Calculated properties

Crystal; Symmetry; Method; Remark; E_mix (ref. NaBaAgSnS4 and NaBaAgSnTe4, both I-4) [meV atom⁻¹]
AgBaNaS3SnTe; P1, triclinic; HISS; doubtful: it includes the strain energy of another functional's geometry; 18.91